{"compound": "Ru(tmm)(CO) adsorbed on Ru/Si-terminated CsCl-type RuSi(110)", "system": "tmm: trimethylenemethane", "method": "rev-vdW-DF2", "remark": "this method missed its lab check", "formation energy ΔE_f with respect to solid ruthenium and gaseous CH₄, H₂O and H₂ [eV]": 5.13}
{"compound": "Rh(CH2CHCH2)(CH2CHCH) adsorbed on Rh(111)", "method": "rev-vdW-DF2", "remark": "this method missed its lab check", "formation energy (reference species: Rh(s), CH₄(g), H₂(g)) [eV]": 4.97}
{"compound": "CH3N(CH)CH2 adsorbed on Ir(111)", "method": "RPBE//rev-vdW-DF2", "remark": "the same calculation in rev-vdW-DF2 missed its lab check", "energy of formation from CH₄(g), NH₃(g) and H₂(g) [eV]": 3.76}
{"compound": "oxygen interstitial (O_i) in amorphous Ga₂O₃", "system": "at a site where it rests at charge 0 as a peroxide ion, with O bonded to Ga at 1.95 Å, Ga at 2.10 Å, and O bonded to Ga at 1.93 Å, Ga at 2.01 Å, Fermi level at the conduction band minimum, against ½O2", "method": "DD-PBE0", "remark": "a learned potential made the glass; not checked against measurements, and a related check on crystals missed; one site in one model", "E_form, charge state 0 [eV]": 0.87, "E_form, charge state -2 [eV]": -3.41}
{"compound": "Ta(HBr)(NH)Br₃ adsorbed on (101̄1)-oriented ε-TaN terminated by nitrogen atoms", "method": "RPBE//rev-vdW-DF2", "remark": "the same calculation in rev-vdW-DF2 missed its lab check", "formation energy ΔE_f with respect to solid tantalum and gaseous HBr, NH₃ and H₂ [eV]": -4.81}
{"compound": "N vacancy near the interface of Si₃N₄ on polar Al₀.₂₅Ga₀.₇₅N surfaces", "system": "2.3 Å into the amorphous Si3N4 from interface 2, the N face, (000-1), of Al0.25Ga0.75N against Si3N4, at a site bonded to 3 Si, Fermi level at the VBM of Al0.25Ga0.75N, against N2 molecules", "method": "HSE06", "remark": "one site in one model; a nearby site is lower; a lower state of another sort isn't counted; the defect moves or rebonds away from this site; not checked against measurements", "E_form(q = +1) [eV]": 0.08, "E_form(q = 0) [eV]": 3.12}
{"compound": "Al(CH3)Cp adsorbed on Al-terminated RuAl(100)", "method": "RPBE//rev-vdW-DF2", "remark": "the same calculation in rev-vdW-DF2 missed its lab check", "formation energy (reference species: Al(s), CH₄(g), H₂(g)) [eV]": 7.26}
{"compound": "CCHCHCHC surface species on NiSi(010) with Ni and Si in the outermost layer (axis lengths b < a < c)", "method": "r2SCAN+rVV10//rev-vdW-DF2", "remark": "the same calculation in rev-vdW-DF2 missed its lab check; the surface itself rearranges", "E_form using CH₄ gas and H₂ gas as references [eV]": 6.48}